DFT results

With DFT (r2SCAN), we obtain for the (100) surface of SrPdSb (space group I41md) (9.0 Å film) a N(E) within ~0.2 eV of EF of 0.613 states/eV per atom. Calculations on ordered Hf0.5Zr0.5Zn2(100) surface (space group Immm, no. 71) (4.3 Å film) with HISS yield a N(E) within ~0.2 eV of EF of 0.967 states/eV per atom. With DFT (r2SCAN), we obtain for LiSnBr3(010) surface (space group P2_1/m, no. 11) (6.5 Å film) a calculated minimum vertical band gap of 2.461 eV. Calculations on a neutral Sn vacancy (next to 4 Sn) in Sn3Ge7 (space group I-4m2) (30-atom cell, Ge-rich) with BEEF-vdW (remark: doubtful: it includes the strain energy of another functional's geometry) yield a formation energy of -0.40 eV. With DFT (r2SCAN), we obtain for Mg substituting for Pd in PdAl (space group P213) (6.25% Mg) an a-axis length of 4.887 Å, a mean dopant–neighbour distance over the 13 closest atoms of 2.839 Å and a change in cell volume per atom of 1.390 %. Calculations on KNa2Au3AsP (space group R3m, no. 160) with r²SCANh (remark: doubtful) yield a calculated energy band gap of 0.93 eV. Calculations on Sc3Pd2Ag (space group P4/mmm, no. 123) with DFT (r2SCAN) yield a calculated energy band gap of 0.00 eV. With PBEsol+SOC, we obtain for Cs2UO2Cl4 (space group C2/m, no. 12) a calculated maximum bandgap in the neighbourhood of the Fermi energy of 2.032 eV and a calculated HOMO-LUMO gap of 2.032 eV. Calculations on the (010) surface of La3Zn2Sn2 (space group Immm) (9.0 Å film) with DFT-PBEsol yield a surface energy σ of 1.12 J/m2. Calculations on Si substituting for Ni in Ni3In (space group P63/mmc) (1 in 18) with DFT-PBEsol yield a N(E) within ~0.4 eV of EF of 0.917 states/eV per atom and a maximum local spin moment of 0.000 μ_B. Calculations on Au3Cu3Ga(0001) surface (space group P6_3/m, no. 176) (4.5 Å film) with DFT-PBEsol yield a surface energy σ of 1.02 J/m2. Calculations on V4Al5 (space group I4/mmm, no. 139) with DFT-PBEsol yield a N(E) within ~0.2 eV of EF of 0.646 states/eV per atom, a shear modulus (VRH average) of 64.17 GPa, a VRH-averaged elastic modulus E of 167.3 GPa, a C11 of 245.5 GPa, a C12 of 60.53 GPa and a C13 of 118.5 GPa. With DFT (LDA), we obtain for the neutral S vacancy (V_S) (3-fold site) in CuSbS2 (space group P-1, no. 2) (32-atom cell) a calculated maximum bandgap in the neighbourhood of the Fermi energy of 0.730 eV and a calculated HOMO-LUMO gap of 0.730 eV. Experiment gives undoped CuSbS2 (phase not stated) a band gap of 1.55 eV (300 K, indirect, optical absorption). With DFT-PBEsol, we obtain for the neutral Co vacancy (V_Co) in MnFe6Co (space group I4/mmm, no. 139) (32-atom cell, from the pure elements) a formation energy of 2.36 eV. With r²SCAN+SOC, we obtain for BiInS3(001) surface (space group Pnma, no. 62) (6.5 Å film) a surface energy σ of 0.13 J/m2. With WC, we obtain for a neutral Ge-on-Si antisite (Ge_Si) (site 5 of 10) in SnGeSi10 (space group P3m1, no. 156) (48-atom cell, from the pure elements) (remark: doubtful: it includes the strain energy of another functional's geometry) a formation energy of 0.01 eV.